{"compound": "amorphous InGaZnO4 (cooled at 3 K/ps)", "system": "O atom (bonded to 2 In and 2 Ga; 3.70 Å from the defect) at an O vacancy (charge 0; the missing O was bonded to 3 Ga; nearest metals Ga at 1.7 Å, Ga at 1.9 Å, Ga at 2.4 Å, Ga at 2.8 Å and Zn at 3.3 Å)", "method": "HSE06 on r2SCAN geometries", "remark": "such values missed their lab check; a learned potential made the glass", "nuclear quadrupole coupling constant C_Q of ¹⁷O [MHz]": 3.32}